At the r²SCAN level, cleavage fracture on a (111) plane decorated with S_Al substitutional defects in Al (Fm-3m, cubic) (3.63 S atoms/nm² (1 per 4 primitive surface cells), charge-neutral supercell, cleaved between atomic layers 2.30 Å apart) shows a normal traction Tn at rigid opening δ = 2.2 Å of 1.84 GPa. At the rev-vdW-DF2 level, Cu2 supported on Si(100)-2×1 saturated with NH2 and H (one of each per dimer, all NH2 on the same side of the row) (most favorable adsorption geometry found, cluster unreacted with the surface) (remark: the same calculation in r2SCAN+rVV10 missed its lab check; may include a change of the surface itself; an atom lies within the surface; a much lower form may have been missed; rests on an intact structure that is metastable against reacting with the surface) shows an energy per metal atom referenced to the bulk phase of the metal of 1.26 eV and an Eb = (E_slab + n E_atom − E_cluster/slab)/n of 2.34 eV. At the HSE06 level, a W_{i} center in monoclinic HfO2 (charge -3, spin 1/2, about C1 symmetry, nucleus: Hf with 7 O at 2.06 to 2.35 Å and 1 W at 2.73 Å, 2.73 Å from the atom with the most spin) (remark: hardly checked against measurements for such a metal; this charge is never the stable one; the isotropic part lacks core polarization) shows a smallest-magnitude principal value of the ¹⁷⁷Hf hyperfine tensor of 22.3 MHz, a principal component of A(¹⁷⁷Hf) with the second-largest magnitude of 22.6 MHz and a ¹⁷⁷Hf principal hyperfine coupling constant (largest in magnitude) of 28.7 MHz. According to r²SCAN, an O atom (bonded to 3 In and 1 Zn; 3.87 Å from the defect) at interstitial H (charge -1; as H on metal; nearest metals In at 1.8 Å, In at 2.1 Å, Ga at 2.9 Å, In at 3.6 Å and In at 3.7 Å) in a-InGaZnO (In:Ga:Zn = 10:1:1) (remark: such values missed their lab check; a learned potential made the glass; usually not the lowest form at this charge) has a ¹⁷O quadrupole coupling C_Q (eQV_zz/h) of 1.94 MHz and a η (EFG) of 0.85. At the PBEsol on HSE06 geometries level, a Ti_{i} center in β-Si3N4 (charge +2, spin 1, about S6 symmetry, nucleus: N with 3 Si at 1.77 to 1.78 Å and 1 Ti at 2.39 Å, 2.39 Å from the atom with the most spin, mean of 6 alike) shows a ¹⁴N isotropic hyperfine coupling constant of -0.51 MHz, a dipolar hyperfine coupling T of ¹⁴N (A∥ = A_iso + 2T) of -0.20 MHz, a ¹⁴N NQCC of -1.22 MHz and a site spin magnetisation (Voronoi-cell integration) of 0.013 electrons. At the ωB97X-D3(BJ) level, gaseous CI2⁺ (doublet, cation of: diiodomethylene) shows a zero-point energy of 0.097 eV. At the HSE06 ΔSCF on r²SCAN+rVV10 geometries level, a Cl atom (in BCl2; bonded to B; one of 2 alike) of reacted BCl3 (split into BCl2 (on O) and Cl (on Si)) on amorphous SiO2 with 4.1 F per nm² (coverage 0.69 per nm²) (remark: not checked against measurements; one small patch, and a learned potential made the glass; the surface is metastable, as it has a lower form; other products may be lower) shows a Cl 2p3/2 binding energy shift relative to Cl bonded to B in gas-phase BCl3 of -0.57 eV. At the ωB97M-V//ωB97X-D3(BJ) level, the loss of O⁻ from Co(O)H on gas-phase electron attachment to leave neutral CoH (remark: not checked against measurements; unsure, as CCSD(T) disagrees) shows a thermochemical onset at 0 K of 2.18 eV. According to ωB97X-D3(BJ), the transition state for the gas-phase ligand-exchange reaction WF6 + Al(CH3)2Cl → WClF5 + Al(CH3)2F (singlet pathway, elementary step 1 of 2) has a d(W–F) for the bond broken by the reaction of 1.94 Å, a MBO of the W–F bond that breaks in the reaction of 0.70, a d(Al–Cl) for the bond broken by the reaction of 2.17 Å, a MBO of the Al–Cl bond that breaks in the reaction of 0.91, a distance between the W and Cl atoms that become bonded in the reaction of 3.35 Å and a Mayer bond order of the W–Cl bond formed in the reaction of 0.21. At the r²SCAN+rVV10 level, tetragonal-phase (P4mm) PbTiO3(001) with SrO-terminated SrRuO3(001) top and bottom contacts shorted together (monodomain ferroelectric of 25 cation planes with TiO2 terminations, cubic-perovskite-type SrRuO3 epitaxially strained to it, atomically sharp interfaces) (remark: this method missed its lab check; sensitive to spin; carriers spilled into the film in r2SCAN+rVV10, so barriers and fields reflect a pinned band edge, not the interface; includes any change in the interface's bonding) shows an n-type Schottky barrier for P away from the electrode relative to P toward it of 2.05 eV, a change in electron barrier height on polarisation reversal (away from the electrode minus towards it, rescaled to a thick film) of 3.16 eV and a screening length λ_eff of 0.152 Å. According to harmonic free energies on rev-vdW-DF2, the NH3 adsorbate layer on the mixed Mo–Si termination of tetragonal MoSi2(110) (cell cross-section 1.25 nm^2) (remark: not checked against measurements; rough, and ignores reactions) has a coverage in equilibrium with 10 Pa of NH3 at 200 °C of 0.8 per nm², a coverage in equilibrium with 10 Pa of NH3 at 300 °C of 0.0 per nm² and a coverage in equilibrium with 10 Pa of NH3 at 400 °C of 0.0 per nm². According to LDA on PBEsol geometries, C atoms randomly occupying interstitial sites in Co (P63/mmc, hexagonal) (concentration of 12.0 per 100 lattice sites, magnetic moments initialized parallel) has a magnetic moment magnitude averaged over atoms of 1.15 μ_B and a highest absolute value of the atom-resolved magnetic moments mi of 1.68 μ_B. At the r²SCAN + SOC + Boltzmann transport with a constant relaxation time level, buckhornite (Pb2BiAuTe2S3) (r2SCAN cell and atomic positions, with b > c > a) (remark: the same calculation in r2SCAN missed its lab check on Hall coefficients for a constant mean free path; without dispersion, so weakly bound layers or chains may lie too far apart; so anisotropic that a polycrystal's value can lie far from the mean; numerically unsure, as it hardly conducts in one direction) shows an initial slope dρ_H/dB of the ordinary Hall resistivity for B ∥ a at 295 K (negative if electron-like) of 2.71 ×10⁻¹⁰ m³/C, an ordinary Hall coefficient for B ∥ b and ωcτ ≪ 1 at 295 K (RH < 0 for electrons) of 78.2 ×10⁻¹⁰ m³/C, an ordinary weak-field Hall coefficient at 295 K with the field along the c axis (negative for electron-like carriers) of -34.6 ×10⁻¹⁰ m³/C and an orientationally averaged weak-field ordinary Hall coefficient at 295 K of 15.4 ×10⁻¹⁰ m³/C. At the r²SCAN-D4//ωB97X-D3(BJ) level, the loss of Cl⁻ from NHCl on gas-phase electron attachment to leave neutral NH (remark: not checked against measurements) shows a thermochemical onset at 0 K of -0.80 eV. According to r²SCAN + a Boltzmann size-effect model, half-Heusler MgNiSb ((001) single crystal, in-plane transport perpendicular to [110], fully diffuse surface scattering (p = 0)) (remark: not checked against measurements; its bulk resistivity comes from a calculation that missed its lab check) has a resistivity at 295 K for a film thickness of 5 nm of 18.5 μΩ·cm, a resistivity at 295 K for a film thickness of 10 nm of 14.0 μΩ·cm and a resistivity at 295 K for a film thickness of 20 nm of 11.3 μΩ·cm. According to r²SCAN+rVV10, a free-standing (001) slab of polar orthorhombic (Pca21) Hf0.5Zr0.5O2 with 6 cation layers (polar axis c, Hf and Zr in alternate planes, with 2 × (F⁻ added on the positive face and O replaced by F on the negative face) per 26 Å² cell, faces named by its polarization as cut) (remark: not checked against measurements; the film left that phase as it relaxed, and what it became depends on the search) has a vertical distance from cation layer 1 to cation layer 2, counted from the surface with positive bound charge of 2.592 Å, a vertical distance from cation layer 2 to cation layer 3, counted from the surface with positive bound charge of 2.599 Å, a vertical distance from cation layer 3 to cation layer 4, counted from the surface with positive bound charge of 2.608 Å, a vertical distance from cation layer 4 to cation layer 5, counted from the surface with positive bound charge of 2.598 Å and a vertical distance from cation layer 5 to cation layer 6, counted from the surface with positive bound charge of 2.592 Å.